Calculated properties

At the r2SCAN level, Li₂PtSi [F4̄3m] shows a mean interband contribution to Im ε between 800 and 2500 nm of 17.5, a spectrally averaged (700–1350 nm) volume-normalised absorption of a small nanosphere in water of 1.5 μm² per μm³ and a spectrally averaged (400–700 nm) volume-normalised absorption of a small nanosphere in water of 50.2 μm² per μm³.